DFT results

| crystal | space group | case | method | remark | relaxation volume (charge -1, Fermi level at the valence band top) [Å³] | relaxation volume (charge -1, Fermi level at the conduction band bottom) [Å³] | slope of the formation energy with tensile biaxial strain in the (001) plane (charge -1, Fermi level at the valence band top) [meV/%] | slope of the formation energy with tensile strain under uniaxial stress along [100] (charge -1, Fermi level at the valence band top, minimum over orientations) [meV/%] | slope of the formation energy with tensile strain under uniaxial stress along [100] (charge -1, Fermi level at the valence band top, maximum over orientations) [meV/%] |
|---|---|---|---|---|---|---|---|---|---|
| wurtzite AlN | P63mc | Li on Al's site next to Si on Al's site, in its lowest form at each charge | DD-r2SCAN | not checked against measurements | -0.5 | -7.5 | -118 | -55 | -34 |